DFT results

Q: What does PBE0-D3(BJ)//ωB97X-D3(BJ) give for the gas-phase reaction HfCpCl3 + SiH(OSiH3)3 → Hf(Si(OSiH3)3)CpCl2 + HCl (second reactant: a molecular model of a hydride; surface modeled: silica) (remark: not checked against measurements; another of the model's groups binds in the highest saddle, which may lie too low)?
A: The activation enthalpy at 298 K (from separated reactants, singlet path) is 183.9 kJ/mol.

Task: estimate the ωB97M-V//r²SCAN+rVV10 result for HfCl4 on mono-F-terminated Si(100)-(2×1), both dimer atoms carrying one F each (molecularly adsorbed at 0.85 per nm²) (remark: not checked against measurements; at best metastable, as a reacted form is lower in r2SCAN+rVV10).
Answer: adsorption energy (negative if bound) -0.77 eV